Simulation summary

## corundum (Al2O3), defect pair of N at the O position and Ge at the Al position (N_O–Ge_Al), charge -1, spin 1/2, about C1 symmetry, nucleus: Al with 6 O at 1.82 to 1.99 Å, 3.59 Å from the atom with the most spin
HSE results
remark: this charge is never the stable one; the isotropic part lacks core polarization
principal ²⁷Al hyperfine value (smallest in size): 7.79 MHz
principal ²⁷Al hyperfine value (middle in size): 8.20 MHz
principal ²⁷Al hyperfine value (largest in size): 10.0 MHz

## AlN, defect pair of a native N interstitial and Si at the Al position (N_i–Si_Al), charge +1, spin 1/2, about Cs symmetry, nucleus: Al with 4 N at 1.87 to 1.89 Å, 4.21 Å from the atom with the most spin, mean of 2 alike
HSE results
remark: the isotropic part lacks core polarization
principal ²⁷Al hyperfine value (smallest in size): 3.12 MHz
principal ²⁷Al hyperfine value (middle in size): 3.27 MHz
principal ²⁷Al hyperfine value (largest in size): 4.71 MHz